r²SCAN predicts that InAuTe2 [P1, No. 1] (+1.6% biaxial strain in the (001) plane, other dimensions held) (remark: without LO-TO splitting) has an ω_max(Γ) of 188 cm⁻¹. GGA-PBEsol predicts that GaAl2Sc3N6 [P3m1, No. 156] (remark: without LO-TO splitting) has an ω_max(Γ) of 768 cm⁻¹. GGA-PBEsol predicts that ordered HgSe0.25Te0.75 [Pm, No. 6] (remark: without LO-TO splitting) has an ω_max(Γ) of 161 cm⁻¹. r²SCAN predicts that La3AuS6 [P-1] (-3.6% biaxial strain in the (001) plane) (remark: without LO-TO splitting) has an ω_max(Γ) of 362 cm⁻¹. PET-OMat-S+D3(BJ) (machine-learned potential) predicts that HfSnPtSe6 [R3] (+2.4% biaxial strain in the (0001) plane) (remark: without LO-TO splitting) has an ω_max(Γ) of 212 cm⁻¹. r²SCAN gives Hg5CdS2Se4 [P1, No. 1] (-1% biaxial strain in the (001) plane) (remark: without LO-TO splitting) an ω_max(Γ) of 267 cm⁻¹. r²SCAN predicts that CdZn4O5 [I-4m2] (remark: without LO-TO splitting) has an ω_max(Γ) of 545 cm⁻¹. PET-OMat-S (machine-learned potential) predicts that Tl4HgCd3Cl4 [I-42m, No. 121] (+2.4% biaxial strain in the (001) plane, other dimensions held) (remark: without LO-TO splitting) has an ω_max(Γ) of 104 cm⁻¹. PET-OMat-S (machine-learned potential) gives Li5NBr2 [Immm] (remark: without LO-TO splitting) an ω_max(Γ) of 642 cm⁻¹. MACE-MPA-0 (machine-learned potential) gives CuCrTa2 [Fm-3m, No. 225] (remark: without LO-TO splitting) an ω_max(Γ) of 232 cm⁻¹. PET-OMat-S (machine-learned potential) gives In4N3As [P3m1, No. 156] (-1.2% uniaxial strain along [0001]) (remark: without LO-TO splitting) an ω_max(Γ) of 512 cm⁻¹. r²SCAN predicts that MgPb2Sn2S5 [Imm2] (remark: without LO-TO splitting) has an ω_max(Γ) of 267 cm⁻¹. PET-MAD-S 1.6 (machine-learned potential) predicts that In2AuAgZr8 [C2/m, No. 12] (+2% biaxial strain in the (001) plane) (remark: doubtful: it relaxed to a cell whose proportions differ from the given one's by over 8%; without LO-TO splitting) has an ω_max(Γ) of 202 cm⁻¹. PET-MAD-S 1.6+D3(BJ) (machine-learned potential) gives Al2SrS4 [I422, No. 97] (remark: without LO-TO splitting) an ω_max(Γ) of 524 cm⁻¹. vdW-DF-cx predicts that GaInSe2 [R3m] (remark: without LO-TO splitting) has an ω_max(Γ) of 176 cm⁻¹. rev-vdW-DF2 gives beta-GaS (+0.75% uniaxial strain along [0001]) (remark: without LO-TO splitting) an ω_max(Γ) of 354 cm⁻¹. Measurements on unstrained GaS (β, P63/mmc) find a highest zone-centre phonon of 357.6 cm⁻¹ (298 K, A1g mode, Raman). MACE-MPA-0 (machine-learned potential) predicts that Ag2BaO2 [I41/amd, No. 141] (remark: without LO-TO splitting) has an ω_max(Γ) of 493 cm⁻¹. HSE predicts that Ca3GeO [Imma] (+2.25% biaxial strain in the (001) plane, other dimensions held) (remark: without LO-TO splitting) has an ω_max(Γ) of 361 cm⁻¹. PET-OMat-S (machine-learned potential) gives Ga2Al5P4Sb3 [R3m] (remark: without LO-TO splitting) an ω_max(Γ) of 429 cm⁻¹. optB88-vdW gives RuB [P-6m2] (remark: without LO-TO splitting) an ω_max(Γ) of 515 cm⁻¹. PET-OMAD-S (machine-learned potential) gives MnTi3 [Immm, No. 71] (at 6 GPa) (remark: without LO-TO splitting) an ω_max(Γ) of 308 cm⁻¹. PET-MAD-S 1.6 (machine-learned potential) gives Zr2Te3SeCl4 [Cm, No. 8] (+4.5% shear strain between [100] and [010]) (remark: without LO-TO splitting) an ω_max(Γ) of 274 cm⁻¹. GGA-PBEsol gives CdIrSr2 [Cm, No. 8] (+1.5% biaxial strain in the (001) plane) (remark: without LO-TO splitting) an ω_max(Γ) of 169 cm⁻¹. EAM (force field) gives Al3CuNi2 [Cmmm, No. 65] (at 20 GPa) (remark: without LO-TO splitting) an ω_max(Γ) of 390 cm⁻¹.